First-principles data

We ran DFT-r2SCAN on GdMoO4Cl (C2/m) and found that its O 2p orbital occupancy per atom is 4.7, its centroid of the occupied O 2p PDOS (E_VBM = 0) is -2.81 eV, its Cl 3p orbital occupancy per atom is 5.5 and its centroid of the occupied Cl 3p PDOS (E_VBM = 0) is -0.97 eV.
When BaV12S16 (Cm, no. 8) is calculated with DFT-r2SCAN, the Ba 5p orbital occupancy per atom is 6.0, the centroid of the occupied Ba 5p PDOS (E_VBM = 0) is -14.21 eV, the V 3d orbital occupancy per atom is 3.8, the centroid of the occupied V 3d PDOS (E_VBM = 0) is -2.07 eV, the S 3p orbital occupancy per atom is 4.8 and the centroid of the occupied S 3p PDOS (E_VBM = 0) is -4.10 eV.
We ran DFT-r2SCAN on Zr2Co3CuAl2 (P3m1, no. 156) and found that its Al 3p orbital occupancy per atom is 2.5 and its band center ε_3p − E_F of occupied Al states is -2.86 eV.
We ran DFT-r2SCAN on CrCo4Al5 (P4/mmm, no. 123) and found that its Cr 3d orbital occupancy per atom is 5.1, its band center ε_3d − E_F of occupied Cr states is -2.23 eV, its Co 3d orbital occupancy per atom is 8.1, its band center ε_3d − E_F of occupied Co states is -2.11 eV, its Al 3p orbital occupancy per atom is 2.3 and its band center ε_3p − E_F of occupied Al states is -4.32 eV.
We ran DFT-r2SCAN on Rb3TaO4 (Pnma, no. 62) and found that its Rb 4p orbital occupancy per atom is 6.0, its centroid of the occupied Rb 4p PDOS (E_VBM = 0) is -9.14 eV, its Ta 5d orbital occupancy per atom is 2.6, its centroid of the occupied Ta 5d PDOS (E_VBM = 0) is -2.08 eV, its O 2p orbital occupancy per atom is 5.0 and its centroid of the occupied O 2p PDOS (E_VBM = 0) is -1.07 eV.
When Y3BiS6 (P2_1/m, no. 11) is calculated with DFT-r2SCAN, the Y 4d orbital occupancy per atom is 1.7, the Bi 6s orbital occupancy per atom is 2.0, the centroid of the occupied Bi 6s PDOS (E_VBM = 0) is -9.90 eV, the Bi 6p orbital occupancy per atom is 2.1, the S 3p orbital occupancy per atom is 4.8 and the centroid of the occupied S 3p PDOS (E_VBM = 0) is -1.80 eV.
We ran DFT-r2SCAN on VMoNi2 (P4/mmm, no. 123) and found that its V 3d orbital occupancy per atom is 3.9, its band center ε_3d − E_F of occupied V states is -2.16 eV, its Mo 4d orbital occupancy per atom is 5.5, its band center ε_4d − E_F of occupied Mo states is -2.90 eV, its Ni 3d orbital occupancy per atom is 8.8 and its band center ε_3d − E_F of occupied Ni states is -2.44 eV.
When LaCu2Ga2 (I4/mmm, no. 139) is calculated with DFT-r2SCAN, the Ga 4s orbital occupancy per atom is 1.2, the band center ε_4s − E_F of occupied Ga states is -6.51 eV, the Ga 4p orbital occupancy per atom is 2.5 and the band center ε_4p − E_F of occupied Ga states is -2.45 eV.
When Na2Ga2Te3 (C2/m, no. 12) is calculated with r2SCAN+rVV10, the Ga 4s orbital occupancy per atom is 1.1, the centroid of the occupied Ga 4s PDOS (E_VBM = 0) is -6.56 eV, the Ga 4p orbital occupancy per atom is 1.9, the Te 5s orbital occupancy per atom is 1.7, the centroid of the occupied Te 5s PDOS (E_VBM = 0) is -10.85 eV and the Te 5p orbital occupancy per atom is 4.6.
When Zn2MnTe3 (P3m1, no. 156) is calculated with r2SCAN+rVV10, the Te 5p orbital occupancy per atom is 5.0 and the centroid of the occupied Te 5p PDOS (E_VBM = 0) is -2.48 eV.
When Pd8ZnSe2 (Cm, no. 8) is calculated with DFT-r2SCAN, the Pd 4d orbital occupancy per atom is 9.3, the band center ε_4d − E_F of occupied Pd states is -2.66 eV, the Zn 3d orbital occupancy per atom is 10, the band center ε_3d − E_F of occupied Zn states is -6.89 eV, the Se 4p orbital occupancy per atom is 4.2 and the band center ε_4p − E_F of occupied Se states is -5.65 eV.
When MnPd9Cu2 (P4/mmm, no. 123) is calculated with DFT-r2SCAN, the Mn 3d orbital occupancy per atom is 5.4, the band center ε_3d − E_F of occupied Mn states is -2.92 eV, the Pd 4d orbital occupancy per atom is 9.3, the band center ε_4d − E_F of occupied Pd states is -2.69 eV, the Cu 3d orbital occupancy per atom is 9.8 and the band center ε_3d − E_F of occupied Cu states is -2.09 eV.
When IrV2S4 (C2/m, no. 12) is calculated with DFT-r2SCAN, the Ir 5d orbital occupancy per atom is 7.6, the band center ε_5d − E_F of occupied Ir states is -3.64 eV, the V 3d orbital occupancy per atom is 3.8, the band center ε_3d − E_F of occupied V states is -2.16 eV, the S 3p orbital occupancy per atom is 4.6 and the band center ε_3p − E_F of occupied S states is -4.61 eV.
We ran DFT-r2SCAN on FeCoB (Fmmm, no. 69) and found that its Fe 3d orbital occupancy per atom is 6.7, its band center ε_3d − E_F of occupied Fe states is -2.96 eV, its Co 3d orbital occupancy per atom is 7.8, its band center ε_3d − E_F of occupied Co states is -2.83 eV, its B 2p orbital occupancy per atom is 2.8 and its band center ε_2p − E_F of occupied B states is -5.32 eV.
We ran DFT-r2SCAN on Ti4TaAl5 (P4/mmm) and found that its Ti 3d orbital occupancy per atom is 3.0, its band center ε_3d − E_F of occupied Ti states is -1.36 eV, its Ta 5d orbital occupancy per atom is 4.1, its band center ε_5d − E_F of occupied Ta states is -2.45 eV, its Al 3p orbital occupancy per atom is 2.4 and its band center ε_3p − E_F of occupied Al states is -3.12 eV.
We ran DFT-r2SCAN on EuMg(CO3)2 (R-3) and found that its O 2p orbital occupancy per atom is 4.4 and its centroid of the occupied O 2p PDOS (E_VBM = 0) is -7.09 eV.